HSE06@PBE predicts that an isolated sheet of trigonal InGaSe2 (P-3m1) (2 layers) has an ionisation energy of 5.85 eV.